At the HSEsol level, substitutional aluminum on the germanium site paired with substitutional yttrium on the germanium site (AlGe–YGe) in α-quartz GeO2 (ground-state structure at each charge state q) (remark: the supercell may bias an open shell's anisotropy; not checked against measurements) shows a slope of the formation energy with tensile biaxial strain in the (001) plane (charge -1, Fermi level at the valence band top) of -97 meV/%, a slope of the formation energy with tensile strain under uniaxial stress along [100] (charge -1, Fermi level at the valence band top, minimum over orientations) of -63 meV/% and a slope of the formation energy with tensile strain under uniaxial stress along [100] (charge -1, Fermi level at the valence band top, maximum over orientations) of -4 meV/%.